When orthorhombic ZnGeN2 (010)/orthorhombic Ca2GeO4 (010) is calculated with r²SCAN+rVV10, the separation work is 1.50 J/m², the minimum atom–atom distance between film and substrate is 1.81 angstrom and the interfacial dipole energy is 1.59 eV.

We ran r²SCAN+rVV10 on tetragonal NbAs (101)/hexagonal Ti2AlC (0001), coincidence cell 2 and found that its separation work is 4.45 J/m², its minimum atom–atom distance between film and substrate is 2.42 angstrom and its contact potential across the interface is 0.536 eV.